Compound, Space group, Case, Functional, Surface energy γ [J m-2]
C1 Ge1 Si2, Cm, "(010) surface plane, thickness t = 5.2 Å", PET-OMat-S (machine-learned potential), 0.89
ordered Mg₀.₅Zn₀.₅O, Pmc2₁, "(010) surface plane, thickness t = 16.8 Å", MACE-MPA-0+D3(BJ) (machine-learned potential), 1.56